Calculated properties

scission of surface-bound Rh(PF₃)₂ into surface-bound Rh(PF₃) and PF₃ on Rh(100) by optB88-vdW//rev-vdW-DF2 (remark: this method puts whole depositions too far uphill; a ligand is bound by another atom than usual) -> energy of reaction with all species adsorbed separately -0.14 eV
low-cristobalite SiO₂(101) carrying 4.9 single (Q³) SiOH groups per 100 Å², reaction Ga-O-H* + SiH(NMe2)3 → Ga-O-SiH(NMe2)2* + HNMe2 (next cycle's ligand exchange; following O-H* + GaMe3 → O-GaMe2* + CH4 and then O-GaMe2* + H2O → O-GaMe(OH)* + CH4 and then O-GaMe(OH)* + H2O → O-Ga(OH)2* + CH4; the grafted Ga is bonded to one O and one OH of the surface), calculated in a cell of 1.63 square nanometers by r²SCAN+rVV10 (remark: the starting surface has a lower form) -> TS bond length of the new H-N bond 1.05 Å, TS bond length of the new Si-O bond 2.57 Å, TS bond length of the scissile O-H bond 1.74 Å, TS bond length of the scissile Si-N bond 1.85 Å
surface-hydroxylated α-Al₂O₃(0001) with bridge-bonded OH at an areal density of 15.3 nm⁻², band of the rock of CH3 bonded to Si (the 2nd highest in wavenumber of 3 such; 2 modes per cell) at the reacting site before the step O-SiMe3* + TiCl4 → O-TiCl3* + SiMe3Cl (earlier: SiMe3(NMe2) binds at O-H and loses NMe2 as HNMe2), cell covering 1.4 square nanometres by r²SCAN+rVV10 (remark: such values missed their lab check in r2SCAN+rVV10) -> harmonic band position averaged over modes with intensities as weights 761 cm-1
the reaction OOH* → O2* + H* on Pt(111) by rev-vdW-DF2 (remark: this method missed its lab check) -> activation barrier relative to the adsorbed reactant 0.51 eV
SiC [P6₃mc], C_Si at the Si core of the basal-plane 30° Shockley partial dislocation, 4H polytype, Burgers vector 1/3⟨1-100⟩, line along ⟨11-20⟩, glide plane (0001), core structure: glide set, with its core atoms paired along the line, one defect per 12.3 Å of line by DFT (r2SCAN) (remark: this method missed its lab check in Si) -> defect–dislocation binding energy for q = 0, positive for attraction 1.64 eV
proton-transfer transition state of the gas-phase ligand exchange Al(CH₃)₂Cl + (CH₃)₃CNH₂ → Al((CH₃)₃CNH)(CH₃)Cl + CH₄, via the spin-singlet route by ωB97X-D3(BJ) -> H-C distance (forming bond) 1.41 Å, H–C Mayer bond order (forming bond) 0.46
Al₃Ti [I4/mmm], D0₂₂-type, [100] shear on (010), only the resolved shear stress nonzero by DFT (r2SCAN) (remark: not checked against measurements) -> critical engineering shear strain at the stress peak 24.5 %
near-interface H interstitial in the o-Hf₀.₅Zr₀.₅O₂(100)/a-Al₂O₃ stack, 0.9 Å into the orthorhombic Hf0.5Zr0.5O2 from interface 2, bonded to 1 O at charge +1, bonded to 1 Al + 1 Hf + 1 Zr at charge -1 by HISS (remark: one site in one model; a metastable level in HSE06; the H stays a proton, with its electrons on the stack's own atoms; the same calculation in HSE06 missed its lab check) -> defect charge transition energy (+1/0) above the valence band edge of orthorhombic Hf₀.₅Zr₀.₅O₂ 5.70 eV, defect charge transition energy (0/-1) above the valence band edge of orthorhombic Hf₀.₅Zr₀.₅O₂ 3.06 eV